Simulation summary

DFT-r2SCAN run on silver aluminum telluride AgAl3Te5 (space group Cc, No. 9), nonmagnetic calculation finished: formation energy = -0.51 eV per atom
DFT-r2SCAN run on NbSiSe4Br4 (space group P-1, No. 2) finished: formation energy = -0.76 eV per atom
r²SCAN+U run on CoNa3GeO5 (space group P2_1, No. 4) finished: formation energy = -1.75 eV per atom
DFT-r2SCAN run on CsCr5S8 (space group C2/m) finished: formation energy = -1.15 eV per atom
DFT-PBE run on elpasolite FeNaCs2Cl6 finished: formation energy = -1.54 eV per atom
r²SCAN+D4 run on As2O3 (space group P2_12_12, No. 18) finished: formation energy = -1.25 eV per atom [measured: As2O3 (phase not stated): formation enthalpy -157 kcal/mol, or -1.362 eV/atom (298 K)]
r²SCAN+U run on manganese tungsten chloride MnWCl5 (space group P-6, No. 174) finished: formation energy = -1.22 eV per atom
DFT-r2SCAN run on GdPtAl3 (space group I4mm) finished: formation energy = -0.88 eV per atom